Simulation summary

With r2SCAN meta-GGA, we obtain for lanthanum rhodium iridium nitride (La6Rh2IrN) (space group R3, #146) an avg. Im ε_inter for λ from 800 to 2500 nm of 32. With r2SCAN meta-GGA, we obtain for palladium gold silicide (Pd6Au2Si) (space group Amm2, #38) an avg. Im ε_inter for λ from 800 to 2500 nm of 40.